With HSE06 on r2SCAN geometries, we obtain for a Ga atom (bonded to 4 O at 1.81 to 1.85 Å) in amorphous In-Ga oxide (In:Ga = 3:1) (defect-free, quenched sample 5) (remark: such values missed their lab check; a learned potential made the glass; the sign means little, as η is near 1) a gallium-71 quadrupolar coupling C_Q of -13.4 MHz.
Calculations on P on Si's site with added H near the interface of SiO2 on the polar faces of 4H-SiC (3.2 Å into the 4H-SiC from interface 1, the Si face, (0001), of 4H-SiC against SiO2) with TASK (remark: one site in one model; the passivant doesn't stay bonded at the defect; the same calculation in HSE06 missed its lab check) yield a (+2/0) charge transition level above the VBM of 4H-SiC of 1.06 eV.
With GGA-PBEsol, we obtain for brittle cleavage along a (0001) sheet of Ir solutes occupying Co lattice sites in hexagonal Co [#194] (4.78 Ir atoms/nm² (1 per 4 primitive surface cells), charge-neutral supercell, cleaved between atomic layers 1.98 Å apart) (remark: this method missed its lab check) a change in relaxed work of separation per Ir atom (bulk-to-surface segregation energy, negative if embrittling) of -0.24 eV and a relative shift of the relaxed separation work from the pure-crystal value of -3.6 %.
With r²SCAN, we obtain for La on Al's site next to Zr on Al's site in alpha-Al2O3 [R-3c] (in its lowest form at each charge) (remark: the supercell may bias an open shell's anisotropy; not checked against measurements) a lowest eigenvalue of the elastic dipole tensor in charge state -1, with the Fermi level at the VBM (positive for lattice expansion) of 37.7 eV, an intermediate principal double-force moment of the defect (elastic dipole, positive = expansive), charge -1, Fermi level at the top of the valence band of 58.8 eV and a highest principal component of the elastic dipole tensor, P_max (charge state -1, Fermi level at the valence band maximum, positive for expansion of the host) of 68.6 eV.
With r²SCAN, we obtain for non-polar orthorhombic (Pbcn) HfO2 with Cr on 12.5% of the cation sites and compensating vacancies on 3.12% of the O sites (stress-free, one quasi-random Hf28Cr4O62 cell) (remark: not checked against measurements) a computed VBM–CBM gap (counting any defect levels) of 1.88 eV.
With GGA-PBEsol, we obtain for the band of the bend of OH bonded to Si (one mode per cell) at the reacting site before the step Hf-O-H* + GaMe3 → Hf-O-GaMe2* + CH4 (earlier: HfCl4 binds at O-H and loses Cl as HCl, then H2O replaces the grafted group's Cl with OH, releasing HCl (three times)) on low-cristobalite SiO2(101) (single-silanol coverage: 4.9 nm⁻²) (slab model with a cell area of 1.6 nm²) (remark: such values missed their lab check in r2SCAN+rVV10) a harmonic vibrational frequency of 1106 cm-1.
Calculations on Ni in hcp Ru at the symmetric tilt grain boundary with boundary plane (11-23) and rotation axis [1-100] (A = 0.83 nm² per solute) with r²SCAN (remark: only its sign was checked against measurements; the host has moments that may be an artifact) yield a Rice-Wang strengthening energy per solute atom (positive = strengthening, negative = embrittling), solute left at its as-cleaved site of -0.42 eV and a change in work of separation per unit area (solute left in its as-cleaved position) of -0.08 J/m2.
With HSE, we obtain for the zirconium–vacancy complex (Zr_Ga–V_Ga) in monoclinic Ga2O3 (Ga sites with 4 O ligands, mean bond length 1.84 Å, and 4 O ligands, mean bond length 1.84 Å, net spin moment 1 μB when the charge is +1 and 2 μB when it is 0, metastable geometry at charge +1) (remark: it has rearranged away from the named sites; one charge is never the lowest (negative U); may be a broken-symmetry spin state; its two charges lie on unlike sites; such energies were too low in their lab check) a vertical transition energy for radiative electron capture, initial charge state +1 of 2.39 eV.